Sr3GeO5 [I4/mcm] | r2SCAN | mean Bader charge (Sr): 1.60 e | mean Bader charge (Ge): 2.36 e | mean Bader charge (O): -1.43 e